Simulation summary

At the PBEsol on rescaled r²SCAN geometries level, a free-standing 3.11 nm thick (111) film of Ir in Fm-3m (14 atomic layers, with 7.8 F atoms/nm² adsorbed in an ordered layer on the top face) (remark: not checked against measurements) shows an adsorption energy per F atom (against ½ F2, negative if bound, without zero-point energy) of -2.35 eV.